First-principles data

Task: estimate the r2SCAN+SOC result for Ga5N2P2Sb (space group R3m, rhombohedral).
Answer: E_form -0.13 eV/atom